## Cs6 Ge8 Mg1 (No. 58)
HSE06 results
formation energy: -0.2 eV per atom